According to DFT (r2SCAN), the (100) surface plane of orthorhombic TiNbO$_{4}$ [Cmmm] (16.6 Å film) has a surface energy σ of 0.92 J/m^2.

At the HSEsol level, the (11$\bar{2}$0) surface plane of trigonal SrGeTeS$_{6}$ [P312] (12.7 Å film) (remark: doubtful: the cells may differ in a second way, such as a distortion that only some of them made, so their differences needn't come from the stated change) shows a calculated minimum direct energy gap of 2.491 eV.